ωB97M-V//ωB97X-D3(BJ) gives gaseous Co(tBu-dad)2⁺ (triplet, cation of: bis(1,4-di-tert-butyl-1,4-diazabutadiene)cobalt) (remark: spin-contaminated) an electronic energy difference E(quintet) − E(triplet) of 0.35 eV.